Calculated properties

With HSE06 hybrid DFT, we obtain for B on C's site next to O on C's site in 3C-SiC (space group F-43m) (remark: shallow levels aren't counted) an only stable charge of 1 e. With HSE06 hybrid DFT, we obtain for interstitial Li in diamond cubic Si (space group Fd-3m) (remark: shallow levels aren't counted) an only stable charge of 1 e.